Calculated properties

gas-phase dissociative ionization e⁻ + HfCl2(NEtMe) → HfCl2 + NEtMe⁺ (rearranged) + 2 e⁻ | PBE0-D3(BJ)//ωB97X-D3(BJ) (remark: not checked against measurements) | thermochemical threshold energy at 0 K: 9.35 eV
reaction Si(OH)(NH₂)(SiH₃)₂ + H₂O → Si(OH)₂(NH₂)(SiH₃) + SiH₄ in aqueous solution, pure water as a continuum only, non-dissociated solutes at 1 mol/L | LC-ωPBE-D3(BJ)/SMD//B3LYP-D4 (remark: checked against only a few measurements) | Gibbs energy of reaction at 25 °C: -105.9 kJ/mol
dissociation of gaseous Sb(SiH₃)₃ into Sb(SiH₃)₂ and SiH₃ | B2GP-PLYP-D3(BJ)//ωB97X-D3(BJ) (remark: not checked against measurements) | bond dissociation energy at 0 K: 2.55 eV
Zn6 cluster on Ru(0001), most favorable adsorption geometry found, cluster unreacted with the surface | PBEsol (remark: the same calculation in r2SCAN+rVV10 missed its lab check; a larger cell may hold a lower, longer shape) | binding energy per atom against isolated adatoms (positive if bound): 0.15 eV | energy to detach one atom as an isolated adatom: 0.35 eV | energy per atom relative to the bulk metal: -0.54 eV | binding energy per atom against free atoms (positive if bound): 2.12 eV | energy to split into adsorbed clusters of 4 and 2 atoms: 0.64 eV | energy to split into adsorbed clusters of 3 and 3 atoms: 0.55 eV
excess oxygen atom in a-Al₆₀Ti₄₀, in one cell, at the highest saddle of the easiest endless path, with nearby atoms Al 1.83, Ti 1.91, Ti 1.98, Al 2.00 Å away, without zero-point energy | RPBE on rescaled r²SCAN geometries (remark: not checked against measurements; for H in metallic glasses such barriers are mostly above the measured ones; a learned potential made the glass) | activation energy of permeation (per atom, from triplet O2 gas): -2.44 eV | activation energy of diffusion: 1.87 eV
isolated neutral S–Lu atom pair, head-on impact, CM-frame energies, lowest electronic state obtained | scalar-relativistic r²SCAN (remark: not checked against measurements) | distance of closest approach (at 1 eV): 1.700 Å | distance of closest approach (at 3 eV): 1.648 Å | distance of closest approach (at 10 eV): 1.516 Å | distance of closest approach (at 30 eV): 1.309 Å | distance of closest approach (at 100 eV): 1.040 Å | distance of closest approach (at 300 eV): 0.806 Å
aluminum (Fm-3m), tensile axis ∥ [100], all other σ_ij = 0 | RPBE | true tensile stress (at 15% tensile strain): 7.97 GPa | true tensile stress (at 17.5% tensile strain): 8.82 GPa
diamond(111), with one H on each top C atom, reaction C-H* + HfCl4 → C-HfCl3* + HCl (ligand exchange on a hydrogen-ended surface), surface cell area 0.88 nm² | transition-state theory on HSE06-D3(BJ)//r²SCAN+rVV10 (remark: not checked against measurements) | log10 of the rate of crossing the barrier in s⁻¹ (from the gas at 1 Torr, per free site, 100 °C): -39.8 | log10 of the rate of crossing the barrier in s⁻¹ (from the gas at 1 Torr, per free site, 200 °C): -31.2 | log10 of the rate of crossing the barrier in s⁻¹ (from the gas at 1 Torr, per free site, 300 °C): -25.6 | log10 of the rate of crossing the barrier in s⁻¹ (from the gas at 1 Torr, per free site, 400 °C): -21.6 | log10 of the rate constant of crossing the barrier in s⁻¹ (from the adsorbed state, 100 °C): -34.5 | log10 of the rate constant of crossing the barrier in s⁻¹ (from the adsorbed state, 200 °C): -24.7
wurtzite GaN containing 16.7 at.% gadolinium relative to total cations, film orientation (0001), -3% biaxial strain, single quasi-random Ga₄₀Gd₈N₄₈ supercell, lowest unconstrained path located for switching 48 formula units | HSE06 on r²SCAN+rVV10 geometries (remark: not checked against measurements) | switching barrier: 90.1 meV per formula unit
Ir-enriched APB on (1 1 1) with fault vector 1/2[1 -1 1] in CsCl-type IrAl | r²SCAN | excess volume per area (against the perfect crystal with as many atoms): 0.24 Å | shortest Al-Al distance: 2.74 Å | shortest Al-Ir distance: 2.46 Å | shortest Ir-Ir distance: 2.80 Å
an isolated pair of neutral Co and Ge atoms, lowest electronic state found, spin-unrestricted | scalar-relativistic r²SCAN (remark: spin-contaminated, so the true ground state's may differ) | net number of unpaired spins (1.8 Å apart): 1 | net number of unpaired spins (2 Å apart): 1
amorphous 1:4:1 indium-gallium-zinc oxide, O atom (bonded to 1 In and 2 Ga; 3.22 Å from the defect) at interstitial H (charge -1; as H on metal; nearest metals Ga at 1.6 Å, Ga at 2.9 Å, Ga at 3.1 Å, In at 3.2 Å and In at 3.2 Å) | r²SCAN (remark: such values missed their lab check; a learned potential made the glass; usually not the lowest form at this charge; includes a lasting rearrangement of the glass) | quadrupole coupling C_Q of ¹⁷O: 5.58 MHz | field-gradient asymmetry η: 0.55